First-principles data

According to r²SCAN, the point defect V_Se (q = 0) in SnAlCuSe₄ (I4̄) has a vacancy-induced change in total magnetic moment of 0.00 μ_B.